First-principles data

1. monoclinic ZrO2 [P21/c], F on O's site next to Hf on Zr's site, charge 0, spin 1/2, on the O site with 3 Zr at a mean 2.09 Å, about C1 symmetry, nucleus: Zr with 7 O at 2.04 to 2.28 Å, 3.37 Å from the atom with the most spin: HSE06 hybrid DFT (remark: hardly checked against measurements for such a metal; the orbital term is left out, and may be large; the isotropic part lacks core polarization) b(⁹¹Zr) (axial hf coupling, A∥ = a + 2b) -1.29 MHz
2. ordered Hf₀.₅Zr₀.₅O₂ [Pc], v(O)-Al(Zr), polar orthorhombic phase, Hf and Zr in alternate (001) planes, charge 0, spin 1/2, on the O site with 2 Hf and 2 Zr at a mean 2.19 Å, about C1 symmetry, nucleus: Zr with 6 O at 2.04 to 2.24 Å, with the most spin: DD-PBE0 on HSE06 geometries (remark: hardly checked against measurements for such a metal; the orbital term is left out, and may be large; the isotropic part lacks core polarization) b(⁹¹Zr) (axial hf coupling, A∥ = a + 2b) -13.5 MHz